DFT results

Formula	Theory	Remark	Result
Pm-3m TmMg(100) on Fd-3m ZnAl2O4(100)	r²SCAN+rVV10 with HSE06 band edges	this method failed a lab check: a barrier's change between two metals on one substrate; 4f levels left out	barrier height ΦBn 1.87 eV; barrier height ΦBp 4.17 eV
IrGe(001) [Pnma]/AlGaN₂(100) [Pmc2₁] [wurtzite (11-20)] interface	r²SCAN+rVV10 with HSE06 band edges	this method failed a lab check: a barrier's change between two metals on one substrate	barrier height ΦBn 2.04 eV; barrier height ΦBp 2.35 eV
film of titanium(0001) on rutile-type magnesium fluoride (101)	r²SCAN+rVV10 with HSE06 band edges	-	barrier height ΦBn 2.44 eV
nickel diantimonide (110) [Pnnm]/potassium telluride (110) [Fm3̄m] interface	r²SCAN+rVV10 with HSE06 band edges	this method failed a lab check: a barrier's change between two metals on one substrate	barrier height ΦBn 1.11 eV; barrier height ΦBp 1.67 eV